DFT-r2SCAN gives tetragonal MnFeRh$_{14}$ (space group P4/mmm, no. 123) a Fermi-level density of states of 1.13 per eV per atom.
DFT-r2SCAN gives SrRhZn3 (space group C2/m) a Fermi-level density of states of 0.42 per eV per atom.
DFT-r2SCAN predicts that orthorhombic Y$_{3}$Si (space group Pnma, no. 62) has a Fermi-level density of states of 0.41 per eV per atom.
DFT-r2SCAN gives tetragonal Fe$_{2}$NiRh$_{9}$ (space group P4/mmm, no. 123) a Fermi-level density of states of 0.96 per eV per atom.
DFT-r2SCAN gives tetragonal Y$_{2}$ScPt$_{4}$Ga$_{3}$ (space group P$\bar{4}$m2, no. 115) a Fermi-level density of states of 0.56 per eV per atom.
DFT-r2SCAN predicts that cubic Ti$_{3}$Ir (space group Fm$\bar{3}$m, no. 225) has a Fermi-level density of states of 0.55 per eV per atom.
DFT-r2SCAN gives tetragonal CaZr$_{2}$Rh$_{3}$ (space group P4/mmm, no. 123) a Fermi-level density of states of 0.52 per eV per atom.
DFT-r2SCAN predicts that tetragonal PtCuZn$_{2}$ (space group P4/mmm, no. 123) has a Fermi-level density of states of 0.33 per eV per atom.
DFT-r2SCAN predicts that Nb5Ge3 (space group I4/mcm) has a Fermi-level density of states of 0.45 per eV per atom.
DFT-r2SCAN predicts that tetragonal Ti$_{2}$AgGa (space group P4/mmm, no. 123) has a Fermi-level density of states of 0.66 per eV per atom.
r2SCAN+rVV10 gives trigonal Sr$_{2}$LaSb$_{2}$ (space group P$\bar{3}$m1, no. 164) a Fermi-level density of states of 0.44 per eV per atom.
DFT-r2SCAN predicts that Ni2In-type FeNiGe has a Fermi-level density of states of 0.47 per eV per atom.